Simulation summary

Calculations on the (010) surface of InGaAsP (Pmc21) (21.5 Å film) with HSE06@PBE yield a CBM depth below vacuum of 4.0 eV.
With PBE, we obtain for M'-yttrium tantalate(010) (film thickness 11.1 Å) a CBM depth below vacuum of 3.4 eV.
Calculations on a sheet of 2H-WTe2 (P63/mmc) (1 layer) with SCAN yield a CBM depth below vacuum of 3.6 eV.
With PBEsol, we obtain for InGaAlN₃(010) (Cm) (film thickness 4.9 Å) a CBM depth below vacuum of 4.4 eV.
Calculations on the (100) surface of YSc4N5 (C2/m) (18.6 Å film) with PBE yield a CBM depth below vacuum of 3.6 eV.
With HSE06@PBE, we obtain for the (110) surface of zinc-blende GaN (F-43m) (11.1 Å film) a CBM depth below vacuum of 3.8 eV. In experiments on GaN (P63mc), the electron affinity is 4.1 eV.
Calculations on Al₅P₄As(100) (I4̄) (film thickness 17.6 Å) with revTPSS yield a CBM depth below vacuum of 4.6 eV.
Calculations on Al₄P₂AsSb(010) (Cm) (film thickness 10.1 Å) with LAK yield a CBM depth below vacuum of 4.3 eV.